We ran PBE+D3(BJ) on B6N5P in Amm2 (remark: doubtful: the gap is so narrow that the bands may be crossed or inverted) and found that its calculated band gap is 0.1 eV.